Computed values

formula, symmetry, case, method, result
cubic Mg-Ti-Ag compound MgTiAg2, Fm-3m, -, r2SCAN, unscreened plasma energy of free electrons 3.49 eV; lowest plasmon 9.92 eV; plasmonic quality −ε1/ε2 at 633 nm 0.13; sunlight absorbed by an opaque piece 44 %; daylight through a 10 nm film 29 %; mean interband ε2 from 800 to 2500 nm 32
tetragonal Zr-Nb-Bi compound ZrNbBi, I4/mmm, -, r2SCAN, "electrons per atom (filled shells, Bi 6p) 3.6; band centre from the Fermi level (filled shells, Bi 6p) -3.79 eV"
hexagonal Hf4SnC2Sb, P-6m2, -, r2SCAN, wavelength (dip in reflectance) 520 nm; reflectance (dip in reflectance) 44 %
monoclinic CsAgBiCl6 (cesium silver bismuth chloride), C2, -, r²SCAN+rVV10 shifted to the HSE06 gap, refractive index at 589 nm (at 36° from a) 1.66; refractive index at 589 nm (at 39° from c) 2.01; refractive index at 589 nm (along b) 2.07
orthorhombic Sr-Cu-Au compound Sr4CuAu3, Pmm2, -, r2SCAN, states at the Fermi level per eV per atom of its element (Sr 4d) 0.68; states at the Fermi level per eV per atom of its element (Cu 3d) 0.058; states at the Fermi level per eV per atom of its element (Au 5d) 0.046
triclinic C12H12Cl2CuN2O10, P-1, -, r²SCAN+rVV10, mean Bader basin volume (N) 13.1 Å³; mean Bader basin volume (H) 4.5 Å³; mean Bader basin volume (Cu) 9.8 Å³; mean Bader basin volume (C) 10.2 Å³; mean Bader basin volume (O) 16.5 Å³; mean Bader basin volume (Cl) 5.5 Å³
rhombohedral CsMo6Te7 (cesium molybdenum telluride), R-3, -, r²SCAN+rVV10, mean Bader basin volume (Cs) 38.3 Å³; mean Bader basin volume (Mo) 15.3 Å³; mean Bader basin volume (Te) 37.1 Å³
Ca2MnN3, P-1, -, r2SCAN, nearest neighbours (Mn–N) 1.70 Å; nearest neighbours (Ca–N) 2.39 Å
CsLiPuCl5, C2/c, -, r²SCAN+rVV10, mean electron mass 16.00 m_e
monoclinic La-Pd-Ag compound La3Pd4Ag2, C2/m, -, r2SCAN, states at the Fermi level per eV per atom of its element (La 5d) 0.65; states at the Fermi level per eV per atom of its element (La 4f) 0.063; states at the Fermi level per eV per atom of its element (Pd 4d) 0.12; states at the Fermi level per eV per atom of its element (Ag 4d) 0.034
MnVSb2O8, Cmmm, -, r²SCAN+U shifted to the HSE06 gap, refractive index at long wavelengths 2.06; electronic permittivity 4.25; refractive index at 589 nm 2.13; birefringence at long wavelengths 0.190; birefringence at 589 nm 0.204; onset of direct absorption at 1 per μm 2.53 eV
tetragonal Sc-Zr-Au compound ScZr2Au, P4mm, -, r2SCAN, nearest neighbours (Sc–Au) 2.89 Å; nearest neighbours (Zr–Au) 3.01 Å; nearest neighbours (Zr–Zr) 3.16 Å
Hf2Nb3Ga4, P21/c, -, r2SCAN, energy of formation -0.5 eV/atom
hexagonal Sr2CuAuP2 (strontium copper gold phosphide), P-6m2, -, r2SCAN, mean Bader basin volume (Sr) 18.3 Å³; mean Bader basin volume (Cu) 18.0 Å³; mean Bader basin volume (Au) 25.4 Å³; mean Bader basin volume (P) 26.1 Å³
monoclinic Li4GaOsO6 (lithium gallium osmium oxide), C2, -, r²SCAN shifted to the HSE06 gap, refractive index at long wavelengths 2.08; electronic permittivity 4.33; refractive index at 589 nm 2.18; birefringence at long wavelengths 0.174; birefringence at 589 nm 0.260; Abbe number 9.6
EuBiW2O9, Pnma, 151Eu Mössbauer spectrum, r2SCAN, isomer shift against EuF3 (Eu) 1.6 mm/s